First-principles data

compound, system, functional, remark, E_des(etch product) [eV]
chlorinated m-HfO2(-111) with 9.2 Cl/nm², "reaction Hf(NMe2)2* + 2 Cl* → Hf vacancy + HfCl2(NMe2)2(g) at a top Hf atom (originally bonded to 4 O and 3 Cl), 1.31 nm² cell", HSE06-D3(BJ)//r2SCAN+rVV10, not checked against measurements; includes the strain of a crowded layer; may include a rearrangement of the surface, 2.03
clean amorphous Al2O3 surface, "reaction Al(acac)3* + 3 H* (on O) → Al vacancy holding 3 H + Al(acac)3(g) at a top Al atom (originally bonded to 3 O), 1.11 nm² cell", rev-vdW-DF2//r2SCAN+rVV10, not checked against measurements; crowded by its periodic images; one patch of a glass that a learned potential made, 2.19
sixfold-coordinated site on ScF3(100), "reaction Sc(acac)2* + F* → Sc vacancy + ScF(acac)2(g) at a top Sc atom (originally bonded to 6 F), 1.62 nm² cell", HSE06-D3(BJ)//r2SCAN+rVV10, not checked against measurements; a state may be metastable; crowded by its periodic images; includes a rearrangement of the surface; the vacancy's form may be peculiar to r2SCAN+rVV10, 4.63
F-terminated β-Ga2O3(010) (11.6 F/nm²), "reaction Ga(PMe3)* + 3 F* → Ga vacancy + GaF3(PMe3)(g) at a top Ga atom (originally bonded to 3 F and 2 O), 1.37 nm² cell", ωB97M-V//r2SCAN+rVV10, "not checked against measurements; the surface is metastable, as it has a lower form", 5.60
Co(0001) carrying one adatom, "reaction Co(CO)* → Co(CO)(g) at the added Co atom (originally bonded to 3 Co), 1.31 nm² cell", RPBE//r2SCAN+rVV10, not checked against measurements; a state may be metastable, 2.82
"alpha-AlF3 (01-12), 5-fold coordinated site", "reaction Al(NMe2)3* → Al vacancy + Al(NMe2)3(g) at a top Al atom (originally bonded to 5 F), 1.92 nm² cell", RPBE//r2SCAN+rVV10, not checked against measurements; a state may be metastable, 1.22
(10-14) CoCl2 surface, "reaction Co(CH3CN)2* + 2 Cl* → Co vacancy + CoCl2(CH3CN)2(g) at a top Co atom (originally bonded to 5 Cl), 1.49 nm² cell", ωB97M-V//r2SCAN+rVV10, not checked against measurements, 2.89
(100)-oriented β-ZrF4 surface, "reaction Zr(CH3)2* + 2 F* → Zr vacancy + ZrF2(CH3)2(g) at a top Zr atom (originally bonded to 6 F), 1.54 nm² cell", HSE06-D3(BJ)//r2SCAN+rVV10, not checked against measurements, 2.98
NiCl2(10-14), "reaction Ni(Me2amd)2* → Ni vacancy + Ni(Me2amd)2(g) (Me2amd = N,N'-dimethylacetamidinate) at a top Ni atom (originally bonded to 5 Cl), 1.44 nm² cell", HSE06-D3(BJ)//r2SCAN+rVV10, not checked against measurements, 3.31
fluorinated (10-10) facet of wurtzite-phase ZnO carrying 11.9 F per square nanometre, "reaction Zn(PEt3)2* + 2 F* → Zn vacancy + ZnF2(PEt3)2(g) at a top Zn atom (originally bonded to 4 F and 1 O), 1.34 nm² cell", r2SCAN+rVV10, "not checked against measurements; a state may be metastable; crowded by its periodic images; the surface is metastable, as it has a lower form", 3.88
amorphous GaF3, "reaction Ga(hfac)* + 2 F* → Ga vacancy + GaF2(hfac)(g) at a top Ga atom (originally bonded to 5 F), 1.39 nm² cell", RPBE//r2SCAN+rVV10, not checked against measurements; one site of one small amorphous model, 1.16
(100) HfF4 surface, "reaction Hf(PMe3)* + 4 F* → Hf vacancy + HfF4(PMe3)(g) at a top Hf atom (originally bonded to 6 F), 1.52 nm² cell", r2SCAN+rVV10, not checked against measurements, 4.45
"fluorinated bixbyite In2O3(111), with 3.4 F per nm²", "reaction In(HCOO)* + 2 F* → In vacancy + InF2(HCOO)(g) at a top In atom (originally bonded to 3 O and 3 F), 1.78 nm² cell", rev-vdW-DF2//r2SCAN+rVV10, not checked against measurements; a state may be metastable, 4.91
(-111)-oriented β-ZrF4 surface, "reaction ZrCl4* → Zr vacancy + ZrCl4(g) at a top Zr atom (originally bonded to 6 F), 1.80 nm² cell", ωB97M-V//r2SCAN+rVV10, not checked against measurements; a state may be metastable, 1.61
amorphous AlOF, "reaction Al(C2H5)3* → Al vacancy + Al(C2H5)3(g) at a top Al atom (originally bonded to 4 F and 2 O), in a rebuilt form of the surface, 1.39 nm² cell", rev-vdW-DF2//r2SCAN+rVV10, not checked against measurements; a state may be metastable; one site of one small amorphous model, 1.68
"fluorinated monoclinic HfO2(-111), with 18.3 F per nm²", "reaction Hf(OCH3)3* + F* → Hf vacancy + HfF(OCH3)3(g) at a top Hf atom (originally bonded to already come out onto the surface, 6.3 Å from its site, and has 6 F), in a rebuilt form of the surface, 1.31 nm² cell", RPBE//r2SCAN+rVV10, "not checked against measurements; includes a rearrangement of the surface; the surface has many rebuilt forms, and lower ones may exist; the surface is metastable, as it has a lower form", -0.06
(110) ZnF2 surface, "reaction Zn(NMe2)* + F* → Zn vacancy + ZnF(NMe2)(g) at a top Zn atom (originally bonded to 5 F), 1.65 nm² cell", HSE06-D3(BJ)//r2SCAN+rVV10, not checked against measurements, 3.01